DFT results

Q: What does r²SCAN molecular dynamics give for the recoil ejection of Hf from the surface of m-HfO2(-111) surface, modified from bare by replacing O with 2 Cl (3.1 nm⁻²) (kick along the outward normal to the Hf atom, which has 5 Hf-O and 1 Hf-Cl bonds to the surface and lies 2.63 Å below the highest atom, 1.31 nm² cell at 0 K, one trajectory after a recoil of 22.56 eV, the departing fragment being the kicked atoms with any ligands that hung on them, less any that have broken away) (remark: may be off, as the trajectory didn't conserve energy well)?
A: The fragment magnetic moment from atomic-sphere integration, t = 10.41 fs is 0.00 Bohr magnetons, the fragment magnetic moment from atomic-sphere integration, t = 22.27 fs is 0.00 Bohr magnetons, the fragment magnetic moment from atomic-sphere integration, t = 35.43 fs is 0.00 Bohr magnetons, the fragment magnetic moment from atomic-sphere integration, t = 47.62 fs is 0.00 Bohr magnetons, the fragment magnetic moment from atomic-sphere integration, t = 64.22 fs is 0.00 Bohr magnetons and the fragment magnetic moment from atomic-sphere integration, t = 85.56 fs is 0.00 Bohr magnetons.